Mg2Hg2SeTe3 (Pmm2) | SevenNet-0 (machine-learned potential) | bulk modulus 37 GPa
CuMgNa4 (No. 97) | PET-OMAD-S (machine-learned potential) | bulk modulus 15 GPa